According to DD-RSH-CAM, a substitutional hafnium impurity at the gallium site in ordered Ga₀.₂₅Al₀.₇₅P (space group P4̄3m) (ordered alloy) has a distance from the Hf atom to its nearest neighbour, P (charge +1) of 2.48 Å and a displacement of the Hf atom from the lattice site (charge +1) of 0.02 Å.